DFT results

LaMnAs (100) (#129), t_film = 6.0 Å
functional: DFT (PBE)
magnetic moment: 0.5 μB per atom

Fe₃Ge (#221)
functional: DFT-LDA
magnetic moment: 1.6 μB per atom
experiment: saturation moment per atom = 1.65 μB (cubic)

Co₄CuAg₃ (#187)
functional: WC
magnetic moment: 0.8 μB per atom

FeCo₂Ni (#123)
functional: DFT-LDA
magnetic moment: 1.5 μB per atom

TiRuO₄ (#65)
functional: DFT (r2SCAN)
magnetic moment: 0.3 μB per atom

Al3FeCo (Cm)
functional: DFT (PBE)
magnetic moment: 0.4 μB per atom

NiFe, (110)-cut slab, around 10 angstroms thick, outermost iron swapped out for ruthenium
functional: DFT (PBEsol)
magnetic moment: 1.3 μB per atom

Fe₄Mn₂CoPt (#123)
functional: DFT (PBE)
magnetic moment: 2.2 μB per atom

Fe₅Co (010) (#65), t_film = 4.0 Å
functional: DFT (r2SCAN)
magnetic moment: 2.7 μB per atom

CoSi₂ (110) (#123), t_film = 3.8 Å
functional: DFT (PBEsol)
magnetic moment: 0.0 μB per atom

MnS (#225)
functional: DFT (PBE)
remark: not the ground state
magnetic moment: 2.1 μB per atom

quaternary Heusler VFeCoAl (110) (#216), t_film = 4.0 Å
functional: AM05
magnetic moment: 0.0 μB per atom

IrV, (110) film, about 8 Å thick, with Pt for the outermost Ir
functional: DFT (PBE)
magnetic moment: 0.1 μB per atom

Co₂AgCu₄ (100) (#12), t_film = 10.5 Å
functional: vdW-DF-C09
magnetic moment: 0.5 μB per atom

fct CoPt (110), t_film = 11.3 Å
functional: DFT (PBE)
magnetic moment: 1.1 μB per atom

MnPtNi6 (P4/mmm)
functional: DFT (PBEsol)
magnetic moment: 0.8 μB per atom